PBE0-D3(BJ) predicts that gaseous La(vinyl)3 has a shortest La-C distance (centre to ligand) of 2.436 Å, a longest La-C distance (centre to ligand) of 2.447 Å, an intrinsic atomic orbital charge on the central La of 1.07 e and a Bader charge on the central La of 1.92 e.
ωB97X-D3(BJ) predicts that gaseous La(iPrCp) (name: (isopropylcyclopentadienyl)lanthanum) (remark: a ground state's spin is unsure) has a shortest La-C distance (center to ligand) of 2.719 Å and a longest La-C distance (center to ligand) of 2.750 Å.
PBE0-D3(BJ) gives gaseous LaCp3(NH2Me) a shortest La-C distance (centre to ligand) of 2.814 Å, a longest La-C distance (centre to ligand) of 2.870 Å, a La-N distance (centre to ligand) of 2.696 Å, an intrinsic atomic orbital charge on the central La of 1.08 e and a Bader charge on the central La of 1.89 e.
PBE0-D3(BJ) predicts that gaseous LaCp3(AsH3) has a shortest La-C distance (centre to ligand) of 2.811 Å, a longest La-C distance (centre to ligand) of 2.852 Å, a La-As distance (centre to ligand) of 3.178 Å, an intrinsic atomic orbital charge on the central La of 0.99 e and a Bader charge on the central La of 1.84 e.
ωB97X-D3(BJ) gives gaseous La(iPrCp)2⁻ (singlet, anion of: bis(isopropylcyclopentadienyl)lanthanum) (remark: a ground state's spin is unsure) a shortest La-C distance (center to ligand) of 2.790 Å, a longest La-C distance (center to ligand) of 2.831 Å and an iPrCp-La-iPrCp angle of 128 degrees.